Simulation summary

- [LaF5]2- in aqueous media, singlet trigonal-bipyramidal complex: ωB97M-V/SMD//B3LYP-D4 with no outer waters minimum lanthanum–fluorine Wiberg bond index 0.44, largest WBI among the La–F bonds 0.47